Simulation summary

B$_{3}$O$_{15}$P$_{3}$PbSr$_{2}$ (C2), +3% uniaxial strain along [100] by HSE06 → theoretical minimum vertical band gap 6.806 eV
Br$_{5}$Cs$_{2}$OTa (I4mm), at 4.5 GPa by HSE06 → theoretical minimum vertical band gap 2.771 eV
calcium orthovanadate (C2) by HSE06 → theoretical minimum vertical band gap 5.257 eV; vs measured: Ca3V2O8 (R3c): optical gap = 3.5 eV (fundamental absorption boundary, optical absorption)
BeCd$_{7}$S$_{6}$Se$_{2}$ (P3m1) by r²SCAN → theoretical minimum vertical band gap 1.147 eV
IrNaS$_{2}$ (P$\bar{3}$m1) by GW (G0W0@HSE06) → theoretical minimum vertical band gap 2.560 eV
AgAl$_{3}$Bi$_{2}$Se$_{2}$ (P$\bar{4}$m2), at 2 GPa by sX-LDA (remark: doubtful: the gap is so narrow that the bands may be crossed or inverted) → theoretical minimum vertical band gap 0.139 eV
LiF2H (R-3m), +3% biaxial strain in the (11-20) plane by rSCAN → theoretical minimum vertical band gap 9.012 eV
HgMg$_{4}$PbSe$_{4}$Te$_{2}$ (Cm) by HSE06 → theoretical minimum vertical band gap 2.050 eV
PbSn$_{4}$Te$_{5}$ (C2/m) by HSE06 → theoretical minimum vertical band gap 0.396 eV
La$_{2}$MgO$_{6}$Si (R$\bar{3}$), -1.2% biaxial strain in the (0001) plane by HSE06 → theoretical minimum vertical band gap 5.678 eV, m$_{h}$* (harmonic average over directions) 1.701 mₑ, total energy per atom referenced to zero strain 4.238 meV atom⁻¹, mean in-plane stress σ$_{∥}$ (positive = tensile) -4.866 GPa
H$_{8}$N$_{2}$S$_{2}$Sn$_{4}$ (C2/c) by M06-SX → theoretical minimum vertical band gap 3.113 eV
AlGaN2 (P3m1) by SCAN0 → theoretical minimum vertical band gap 4.782 eV